{"compound": "amorphous Al₂O₃ film on amorphous In₃GaZn₂O₈", "system": "O atom (bonded to 1 Al at 1.86 Å and 2 In at 2.02 to 2.15 Å; 4.6 Å from the defect's centre; 0.6 Å into the amorphous In3GaZn2O8 from the interface) at an O vacancy (charge 0; 1.2 Å into the amorphous Al2O3 from the interface) in a stack", "method": "PBEsol ΔSCF on HSE06 geometries", "remark": "atoms' shifts narrowly missed their lab check; one small model of the interface", "defect-induced shift in the O 1s binding energy of the same atom [eV]": -0.02, "O 1s core-level shift in the initial-state approximation, with respect to the same atom in the absence of the defect [eV]": -0.02, "ΔE_B^final(O 1s), screening term only, vs. the same atom without the defect [eV]": 0.00}
{"compound": "first-order saddle point on the gas-phase protolysis pathway from Mo(OH)₃Cl₂ + H₂O to Mo(OH)₄Cl + HCl", "system": "on the doublet surface", "method": "ωB97X-D3(BJ)", "magnitude of ν_imag [1/cm]": 369, "Hirshfeld partial charge summed over the first reactant's atoms [e]": 0.03, "sum of atomic spin populations over the first reactant": 0.98}
{"compound": "Sn_i in amorphous TiN", "system": "starting positions at the largest voids, after relaxation, mean over sites", "method": "r²SCAN", "remark": "this method missed its lab check; a learned potential made the glass; the glass settled further at some sites; an estimate, as the glass settled further at some sites; single hops understate the barrier to diffusion", "solution energy at the easiest hop's saddle against bulk Sn [eV]": 4.55}
{"compound": "monoclinic ZrO2", "space_group": "P21/c", "system": "Ge on Zr's site next to Si on Zr's site, charge -2, C1 symmetry", "method": "RPBE at r²SCAN's lattice", "remark": "the structure may be metastable in r2SCAN", "average distance between the defect Si atom and 4 neighboring O atoms [angstrom]": 1.664}
{"compound": "Co substituting for Si at the (112)[1-10] symmetric tilt grain boundary in C11b WSi2", "system": "one solute atom per 0.82 nm²", "method": "RPBE", "remark": "not checked against measurements; the solute relaxes over 1 Å off that site", "solute binding energy at the most stable site relative to a substitutional site in bulk WSi₂, negative if bound [eV]": -1.16}
{"compound": "hydroxylated monoclinic HfO₂(1̄11), with 2.3 terminal OH and 2.3 bridging OH per nm²", "system": "reaction O-H* + ZrBr4 → O-ZrBr3* + HBr (first ligand exchange), slab area 1.31 nm² per cell", "method": "HSE06-D3(BJ)//r²SCAN+rVV10", "remark": "r2SCAN+rVV10 missed its lab check on barriers; a barrierless path may exist; a higher saddle may lie on the way; a lower path may exist; other bonds change too", "reaction barrier with respect to the adsorbed initial state [eV]": 1.49, "E(TS) − E(separated reactants) [eV]": -1.95, "transition-state energy relative to the adsorbed products [eV]": 0.32}
{"compound": "regular Si-O bond near the interface of an amorphous SiO₂ film on β-Ga₂O₃(2̄01)", "system": "1.7 Å into the amorphous SiO2 from interface 1, total charge 0, reaction: Si-O + HF → Si-F + H-O", "method": "HISS", "remark": "one path at one site in one model; the bonds that change differ from those named; an end point may not be fully relaxed; the top is that of the reactants' approach, before the bond breaks; not checked against measurements", "saddle-point energy relative to the neutral site and HF at infinite separation [eV]": 0.95}
{"compound": "Ti2AlN", "space_group": "P63/mmc", "system": "cleavage on the (10-10) plane, MAX-phase structure, a corrugated cut whose sides interlock by 0.86 Å, with Al outermost on both sides", "method": "r²SCAN", "remark": "not checked against measurements; this cut was chosen for its relaxed work, and a flat one may break fewer bonds", "rigid W_sep (both faces together, unrelaxed) [J/m²]": 4.04, "ideal cleavage strength (rigid separation) [GPa]": 30.3, "crack opening at the maximum of the traction–separation curve [angstrom]": 0.5, "rigid decohesion energy per bond crossing the cleavage plane [eV]": 0.85}
{"compound": "rearrangement of Hf(NH₃)I₂* into Hf(NH₂)(HI)I* on the Hf/N termination of HfN(100)", "method": "optB88-vdW//rev-vdW-DF2", "remark": "this method puts whole depositions too far uphill", "reaction energy for separately adsorbed reactants and products [eV]": 1.31}
{"compound": "N on O's site near the interface of amorphous Al2O3 on amorphous InGa3Zn2O8", "system": "2.5 Å into the amorphous InGa3Zn2O8 from interface 1, at a site bonded to 2 Ga + 2 Zn, Fermi level at the VBM of amorphous InGa3Zn2O8, against N2 molecules and O2 molecules", "method": "r²SCAN", "remark": "one site in one model; not checked against measurements", "formation energy for a defect charge of 0 [eV]": 4.62, "formation energy for a defect charge of -1 [eV]": 5.41}
{"compound": "orthorhombic Hf0.5Zr0.5O2 between W(001) electrodes", "system": "O atom (bonded to 2 Zr at 2.17 to 2.28 Å, 1 Hf at 2.21 Å and 1 La at 2.54 Å; bonded to the added La; 4.0 Å into the orthorhombic Hf0.5Zr0.5O2 from the electrode's outer plane that the polarization points towards) at La on Hf's site (2.4 Å into the orthorhombic Hf0.5Zr0.5O2 from the electrode's outer plane that the polarization points towards) in a stack", "method": "r²SCAN ΔSCF", "remark": "atoms' shifts narrowly missed their lab check; one small model of the interface; the oxide's binding energies are probably too high", "O 1s BE (vs. E_F, calibrated to one measured line) [eV]": 530.92}
{"compound": "gas-phase VCl₄···Al(C₂H₅)₃ adduct formed prior to ligand exchange to V(C₂H₅)Cl₃ and Al(C₂H₅)₂Cl", "system": "spin doublet", "method": "ωB97X-D3(BJ)", "V-Cl bond length (bond that breaks during the reaction) [angstrom]": 2.16, "MBO of the V–Cl bond that breaks in the reaction": 1.04, "Al-C bond length (bond that breaks during the reaction) [angstrom]": 1.97, "MBO of the Al–C bond that breaks in the reaction": 1.02, "V-C bond distance (bond that forms during the reaction) [angstrom]": 3.70, "Mayer bond order of the V–C bond formed in the reaction": 0.02}
{"compound": "amorphous InGaZnO4", "system": "O atom (neighbours Zn at 2.01 Å (which has 4 O), In at 2.12 Å (5 O), In at 2.15 Å (5 O), Ga at 2.19 Å (4 O); 3.83 Å from the defect) at an O vacancy holding one H (charge -1; as H on metal; the missing O was bonded to 2 In and 1 Zn; nearest metals In at 1.8 Å, In at 1.9 Å, Zn at 2.2 Å, Ga at 2.8 Å and Ga at 3.0 Å)", "method": "HSE06 on r²SCAN geometries", "remark": "such values missed their lab check; a learned potential made the glass; the structure isn't a minimum in HSE06; it may ionize in a larger cell; metals trap two of the electrons, and in HSE06 such forms are almost never as stable as charge +1", "¹⁷O NMR quadrupolar coupling parameter C_Q [MHz]": 2.84, "electric field gradient asymmetry parameter": 0.15}
{"compound": "HiPr-amd adsorbed on Ni/Si-terminated NiSi(010) (axes b < a < c)", "system": "HiPr-amd: N,N'-diisopropylacetamidine", "method": "RPBE//rev-vdW-DF2", "remark": "the same calculation in rev-vdW-DF2 missed its lab check; may include a sideways shift of the top layer, which this method favours", "ΔE_ads (negative for stable adsorption) [eV]": -0.34, "formation energy (gas-phase references: CH₄, NH₃, H₂) [eV]": 7.91}
{"compound": "As_2O≡Ga• centre near the interface of Al₂O₃ on cation-terminated In₀.₅Ga₀.₅As(001)", "system": "0.5 Å into the In0.5Ga0.5As from interface 1, the upper cation-terminated (001) face of In0.5Ga0.5As against Al2O3, total charge 0, reaction: Ga-H + H2O → Ga-OH + H2", "method": "HISS", "remark": "one path at one site in one model; not checked against measurements", "activation energy of the forward reaction [eV]": 1.22}
{"compound": "parallel-oriented BN bilayer during a lateral shift of its top layer from Ab Bc to Ab Ca stacking", "system": "under 8 GPa of vertical compressive stress, atomic planes lettered upward, capitals mark anions", "method": "optB86b-vdW", "remark": "not checked against measurements", "maximum shear stress along the interlayer sliding path [MPa]": 856}
{"compound": "Lu-doped polar orthorhombic ZrO₂ (Pca2₁) with Lu on 6.25% of cation sites and charge-compensating vacancies on 1.56% of O sites", "system": "biaxially strained (-2%) (001) film, single Zr₃₀Lu₂O₆₃ SQS, coherent polarization reversal, O-crossing path through Pbcm (cation planes traversed)", "method": "HSE06 on r²SCAN+rVV10 geometries", "remark": "not checked against measurements", "polarization switching barrier [meV per formula unit]": 149.6}
{"compound": "bare (111) facet of bixbyite-structured In₂O₃", "system": "ligand transfer O* + SOF2 → O-SOF* + F*, which hands F to a top In atom (originally bonded to 5 O), 1.78 nm^2 surface supercell", "method": "r²SCAN+rVV10", "atomic charge of the reacting In atom at the transition state from Bader analysis [e]": 2.00, "atomic charge of the reacting O atom at the transition state from Bader analysis [e]": -1.21, "atomic charge of the reacting S atom at the transition state from Bader analysis [e]": 2.36, "atomic charge of the reacting F atom at the transition state from Bader analysis [e]": -0.70}
{"compound": "a-InZnO (In:Zn = 1:2)", "system": "O atom (bonded to 1 In and 3 Zn; 2.92 Å from the defect) at an O vacancy holding two H (charge +2; as one H on metal and a hydroxyl; the missing O was bonded to 2 In and 2 Zn; nearest metals Zn at 1.9 Å, In at 2.4 Å, Zn at 2.7 Å, In at 2.7 Å and Zn at 3.1 Å)", "method": "r²SCAN", "remark": "such values missed their lab check; a learned potential made the glass; the sign means little, as η is near 1", "¹⁷O NMR quadrupolar coupling parameter C_Q [MHz]": -2.22, "electric field gradient asymmetry parameter": 0.97}
{"compound": "4H-silicon carbide", "system": "Oᵢ-Si_C complex, at a cubic (k) C lattice site, total spin moment 1 μB in the +1 charge state and 0 μB in the 0 charge state", "method": "r²SCAN", "remark": "one charge is never the lowest (negative U)", "mass-weighted lattice relaxation ΔQ between the +1 and 0 charge states [amu^½ Å]": 2.10, "maximum atomic displacement between charge states +1 and 0 [angstrom]": 0.23}
{"compound": "amorphous-phase Ga₂O₃", "system": "reaction Ga-O + H2 → Ga-H + H-O of one molecule with one Ga-O bond, one typical bond, r = 1.92 Å, θ(Ga–O–Ga) = 113°/115° to it, nearest neighbors of attacked Ga: 5 O, of leaving O: 3 Ga", "method": "rev-vdW-DF2 on r²SCAN+rVV10 geometries", "remark": "barely checked against measurements; a learned potential made the glass; probably about 0.2 eV too low, to judge by coupled cluster on molecules; the search is unsure in glasses with a metal; reducing the cations instead may be far more favourable; a higher saddle may lie on the way", "saddle-point energy (isolated molecule + pristine glass taken as zero) [eV]": 2.24, "barrier height from the molecule's lowest-energy configuration adjacent to the bond [eV]": 1.52}
{"compound": "a shorted capacitor of polar (Pca21) ZrO2 (001) between Ti-ended TiN(111) electrodes", "system": "8 cation planes thick, rock-salt TiN strained to fit the film, abrupt single-domain model, polarization counted from cubic fluorite, with 1/2 O removed and 1/2 N added for each outermost cation at its top interface, polarized away from the top interface", "method": "TASK on r²SCAN+rVV10 geometries", "remark": "not checked against measurements; a band edge is near the Fermi level in r2SCAN+rVV10, so carriers may spill into the film; electrons in the film probably pin an interface's barrier; a band edge is near the Fermi level in r2SCAN+rVV10, so carriers may spill into the film in the reference capacitor; electrons in the film probably pin an interface's barrier in the reference capacitor", "top-contact Schottky barrier for electrons minus that of the stoichiometric contact [eV]": 0.17}
{"compound": "a Si dangling bond (backed by three C) near the interface of SiO2 on the polar faces of 4H-SiC", "system": "0.8 Å into the 4H-SiC from interface 1, the Si face, (0001), of 4H-SiC against SiO2, total charge 0, reaction: Si• + H2S → Si-SH + H", "method": "HISS", "remark": "one path at one site in one model; not checked against measurements", "E_FS − E_IS [eV]": 1.59}
{"compound": "Zn(C₂H₅)₂Cl* dissociation into Zn(C₂H₅)Cl* and C₂H₅* on W(110)", "method": "rev-vdW-DF2", "remark": "this method missed its lab check; a bond is so stretched that an adsorbate may be little more than its pieces; the path may not begin at the reactant's pose; a reactant or product has no intact minimum; further bonds break past the saddle", "activation energy from the adsorbed reactant [eV]": 0.01}